DFT results

AgPbN in P6<sub>3</sub>mc by PET-OMat-S (machine-learned potential) -> average volume per atom 18.5 A^3/atom